DFT results

| formula | space group | theory | remark | result |
|---|---|---|---|---|
| In4B2N5As | P3m1, no. 156 | HSE06 | - | computed electronic band gap 0.00 eV |
| TiZnCd2In3 | C2/m, no. 12 | MACE-MPA-0 (machine-learned potential) | - | atomic volume 22.4 Å³ per atom |
| BaGa2HfO6 | P4/mmm, no. 123 | MACE-MPA-0 (machine-learned potential) | without LO-TO splitting | highest phonon wavenumber at q = 0 (without LO–TO splitting) 774 1/cm |
| TaV3Cu4 | Pmm2, no. 25 | GGA-PBEsol | - | density of states N(E) averaged over approximately EF ± 0.2 eV 0.637 states/eV per atom |